Calculated properties

Compound, System, Theory, Result
Ca-doped monoclinic ZrO₂ (P21/c) with Ca on 3.12% of cation sites and charge-compensating vacancies on 1.56% of O sites, "polar-phase (001) in-plane lattice, ε_∥ = 0%, this phase in its lowest-energy epitaxial orientation, single quasirandom Zr₃₁CaO₆₃ supercell", r2SCAN+rVV10, average QTAIM atomic charge of Ca 1.57 e; average QTAIM atomic charge of Zr 2.68 e; average QTAIM atomic charge of O -1.34 e
antipolar Pbca-Hf₀.₅Zr₀.₅O₂ with 3.12% of the host cations replaced by calcium and 1.56% of the oxygen sites left vacant to compensate, "polar-phase (111) in-plane lattice, ε_∥ = -3%, this phase in its lowest-energy epitaxial orientation, single quasirandom Zr₁₆Hf₁₅CaO₆₃ supercell", r2SCAN+rVV10, average QTAIM atomic charge of Ca 1.57 e; average QTAIM atomic charge of Hf 2.72 e; average QTAIM atomic charge of Zr 2.68 e; average QTAIM atomic charge of O -1.35 e
Ca-doped monoclinic HfO₂ (P21/c) with Ca on 3.12% of cation sites and charge-compensating vacancies on 1.56% of O sites, "polar-phase (001) in-plane lattice, ε_∥ = +3%, this phase in its lowest-energy epitaxial orientation, single quasirandom Hf₃₁CaO₆₃ supercell", r2SCAN+rVV10, average QTAIM atomic charge of Ca 1.57 e; average QTAIM atomic charge of Hf 2.72 e; average QTAIM atomic charge of O -1.36 e